| Formula | Case | Theory | Remark | Ground-state Bader charge of Al [e] | Final-state partial charge on Al from Bader analysis, including the charge of the core hole [e] |
|---|---|---|---|---|---|
| bare, unpassivated (10-10) AlN | surface Al atom (bonded to 3 N, and to N of the adsorbate; 0.1 Å above the adsorbate-free surface's top heavy atom) beside reacted HfCp(NMe2)3 (split into C9H17HfN2 (on Al and N) and C2H6N (on Al)), areal coverage of 0.59 per square nanometer | r2SCAN on r2SCAN+rVV10 geometries | other products may be lower | 2.40 | 2.68 |